formula; symmetry; case; method; remark; result; lab value
Sn4SiGe3; R3m; -; HSE06; -; density of states within about 0.2 eV of the Fermi level 0.051 states/eV per atom; -
hexagonal Nb₄Co₃; P6/mmm; -; r2SCAN+rVV10; -; density of states within about 0.2 eV of the Fermi level 0.901 states/eV per atom; -
Ta2GaC MAX phase; P63/mmc; -1% biaxial strain in the (0001) plane; LDA; -; density of states within about 0.2 eV of the Fermi level 0.378 states/eV per atom; -
monoclinic Hg₄SSeTe₂; C2; -; Stillinger-Weber (force field); -; volume 29.9 Å³ per atom; -
Sb2Al5P4As3; R3m; -; r²SCAN; -; energy of formation -0.31 eV per atom; -
Be2SnPbAs4; I-4; -; PBEsol; -; volume 22.5 Å³ per atom; -
hexagonal TiNiGe; P6̄2m; -; r²SCAN; -; density of states within about 0.2 eV of the Fermi level 0.598 states/eV per atom; -
triclinic Ag₂CdZn₃Ga₂S₈; P1; under 2 GPa; LDA; -; hole mass (harmonic mean over directions) 0.450 m_e; -
cubic CaMgAu₄; F4̄3m; -; SevenNet-0 (machine-learned potential); -; bulk modulus 89 GPa; -
tetragonal Ba₅Bi₂OSe; P4/mmm; -; SG4; -; mean electron mass 0.15 electron masses; -
Ti3RuRh2; P4/mmm; -; PET-OMat-S (machine-learned potential); -; "elastic constant C44 60.61 GPa; Poisson's ratio (Hill average) 0.406"; -
Ba3CaSi2O9; P-3m1; -; MACE-MPA-0 (machine-learned potential); -; energy of formation -2.63 eV per atom; -
monoclinic InBiSe₂; Pm; -; r²SCAN; -; volume 28.0 Å³ per atom; -
tetragonal NiTaF₆; I4/mmm; -; r²SCAN; doubtful: this method may have relaxed the cell to another structure than the given one; "density of states within about 0.4 eV of the Fermi level 0.684 states/eV per atom; spin polarisation near the Fermi level -76.44 %"; -
rhombohedral ordered Sc₀.₇₅Al₀.₂₅N; R3̄m; -; SevenNet-0 (machine-learned potential); -; volume 10.7 Å³ per atom; -
orthorhombic Sr₃MnFeO₇; Cmmm; -; HSE06; doubtful: it includes the strain energy of another functional's geometry; energy relative to the I4mm order -1.806 meV/atom; -
orthorhombic TiCo₆Si₅; Cmmm; under 6 GPa; PBEsol; -; "longest distance from Ti to its first shell of neighbours 2.787 Å; change in volume -2.391 %"; -
chalcopyrite CuBSe₂; -; -; r²SCAN; -; energy of formation -0.19 eV per atom; -
MgHg2ZnS4; R3m; -; r²SCAN; -; energy of formation -0.73 eV per atom; -
orthorhombic Cu₄CdHgBr₈; Amm2; -; PBEsol; -; bulk modulus 20 GPa; -
tetragonal Ta₂Pd₂AlIn; P4̄m2; -; PBEsol; -; bulk modulus 163 GPa; -
tetragonal Hg₈Ge; I4/mmm; -; PBEsol; without LO-TO splitting; top optical phonon 86 cm⁻¹; -
rhombohedral BaAl₂GeO₆; R3̄; -; LDA; -; mean electron mass 0.51 electron masses; -
orthorhombic Ta₃Cu₅; Cmmm; in the Ta₃Co₅ lattice; LDA (VWN); -; density of states within about 0.2 eV of the Fermi level 0.754 states/eV per atom; -
rhombohedral MnAl₂GeO₆; R3; -; PBEsol; -; bulk modulus 211 GPa; -
tetragonal Ti₃NiRh₂; P4/mmm; -; LDA; -; energy of formation -0.63 eV per atom; -
hexagonal Hf₃Pt₂FeAl₃; P6̄2m; -; PBEsol; -; volume 16.5 Å³ per atom; -
tetragonal Rh₂CoAs; I4/mmm; in the Rh₂CoSb lattice; r²SCAN; -; net moment 0.61 μB per atom; -
orthorhombic BaBi₂; Cmcm; -; MACE-MPA-0 (machine-learned potential); without LO-TO splitting; top optical phonon 101 cm⁻¹; -
orthorhombic BaNa₂GeSSe₃; Cmm2; -; PET-OMAD-S (machine-learned potential); -; "transverse speed of sound in a polycrystal 1.861 km/s; elastic Debye temperature 208.4 K"; -
tetragonal Sr₂HFBr₂; P4̄m2; in the Ba₂HFBr₂ lattice; HSE06; -; theoretical band gap 5.09 eV; -
hexagonal dihafnium sulfide; P6₃/mmc; -; r²SCAN; -; "lattice constant a 3.382 Å; lattice constant c 11.74 Å; density 11.11 g/cm³; mean distance to the nearest neighbour 2.627 Å; shortest distance from S to its first shell of neighbours 2.627 Å; longest distance from S to its first shell of neighbours 2.627 Å"; a = 3.374, c = 11.788 Å (hexagonal), density 11 g/cm³ (x-ray)